AgCuIrO4 in Imma by DFT-r2SCAN => μ0M 0.13 T, electron spin polarisation at εF -60 %
C₂₁H₁₃CdNO₄ in P1̄ by r2SCAN+rVV10 => electron effective mass at 8° from [111] 5.6 m_e, effective electron mass at 10° to the a direction 14 m_e, electron effective mass at 11° from [011̄] 28 m_e